First-principles data

| Formula | Symmetry | System | measured | Theory | Result |
|---|---|---|---|---|---|
| stannite Cu2CdGeSe4 | I-42m | Ru substituting for Ge, 1 in 4 | - | r2SCAN meta-GGA | lattice constant a 5.769 Å; lattice constant c 11.02 Å; mean distance from the doped site to its 4 nearest neighbours 2.365 Å; change in volume per atom -0.678 % |
| InNiBi | F-43m | - | - | r2SCAN meta-GGA | lattice constant a 6.386 Å |
| MgCd<sub>2</sub>Hg<sub>2</sub>S<sub>5</sub> | I-4m2, no. 119 | point defect Al<sub>Mg</sub>, 1/5 substitution | - | r2SCAN meta-GGA | lattice constant a 4.148 Å; lattice constant c 29.15 Å; mean distance from the doped site to its 4 nearest neighbours 2.284 Å; change in volume per atom 0.129 % |
| In<sub>4</sub>Al<sub>3</sub>P<sub>3</sub>As<sub>4</sub> | Cm, no. 8 | - | - | r2SCAN meta-GGA | lattice constant a 7.144 Å; lattice constant b 4.124 Å; lattice constant c 23.74 Å |
| KV<sub>5</sub>S<sub>8</sub> | C2/m, no. 12 | - | - | GGA-PBEsol | lattice constant a 17.09 Å; lattice constant b 3.200 Å; lattice constant c 8.357 Å |
| In<sub>2</sub>AlNP<sub>2</sub> | P1, no. 1 | point defect S<sub>N</sub> (next to 4 In), 1/4 substitution | - | r2SCAN meta-GGA | lattice constant a 3.945 Å; lattice constant b 6.763 Å; lattice constant c 10.33 Å; mean distance from the doped site to its 4 nearest neighbours 2.615 Å; change in volume per atom 4.843 % |
| Ba<sub>2</sub>InGa<sub>3</sub>Ge<sub>4</sub> | P-4m2, no. 115 | - | - | r2SCAN meta-GGA | lattice constant a 4.877 Å; lattice constant c 10.10 Å |
| In<sub>5</sub>Ga<sub>3</sub>P<sub>4</sub>As<sub>4</sub> | P3m1, no. 156 | point defect Sn<sub>In</sub> (site 3 of 5), 1/15 substitution | - | r2SCAN meta-GGA | lattice constant a 4.139 Å; lattice constant c 27.09 Å; mean distance from the doped site to its 4 nearest neighbours 2.591 Å |
| Ta<sub>2</sub>O<sub>5</sub> | Pmmn, no. 59 | point defect Si<sub>O</sub> (site 1 of 3), 10% Si-doped | - | r2SCAN meta-GGA | lattice constant a 3.768 Å; lattice constant b 14.64 Å; lattice constant c 3.852 Å; mean distance from the doped site to its 2 nearest neighbours 2.609 Å; change in volume per atom 9.903 % |
| Sc<sub>2</sub>Mn<sub>3</sub>Al | R-3m, no. 166 | - | - | r2SCAN meta-GGA | lattice constant a 4.868 Å; lattice constant c 12.73 Å |
| HfZrCSb | P6<sub>3</sub>mc, no. 186 | - | - | r2SCAN meta-GGA | lattice constant a 3.439 Å; lattice constant c 13.80 Å |
| Hf2TaS4Se2 | P3m1 | Fe substituting for Ta, 1 in 4 | - | rVV10 | lattice constant a 3.624 Å; lattice constant c 17.87 Å; mean distance from the doped site to its 6 nearest neighbours 2.486 Å; change in volume per atom -0.636 % |
| Nb<sub>2</sub>GaN | P6<sub>3</sub>/mmc, no. 194 | - | - | GGA-PBEsol | lattice constant a 3.123 Å; lattice constant c 13.20 Å |
| LaNi<sub>2</sub>In | Pmma, no. 51 | point defect Ga<sub>In</sub>, 1/8 substitution | - | r2SCAN meta-GGA | lattice constant a 5.259 Å; lattice constant b 4.097 Å; lattice constant c 7.120 Å; mean distance from the doped site to its 4 nearest neighbours 2.471 Å; change in volume per atom -0.947 % |
| plattnerite (PbO<sub>2</sub>) | - | - | a = 4.961, c = 3.385 Å (β, rutile structure, powder diffraction), density = 9640 kg/m³ (298 K) | r2SCAN meta-GGA | lattice constant a 4.994 Å; lattice constant c 3.412 Å; density 9.337 g/cm³; mean distance to the nearest neighbour 2.170 Å; mean distance from Pb to its 6 nearest neighbours 2.178 Å |
| orthorhombic MgGeN<sub>2</sub> | - | point defect Ni<sub>Ge</sub>, 1/8 substitution | - | r2SCAN meta-GGA | lattice constant a 5.512 Å; lattice constant b 6.601 Å; lattice constant c 5.174 Å; mean distance from the doped site to its 4 nearest neighbours 1.893 Å; change in volume per atom 0.252 % |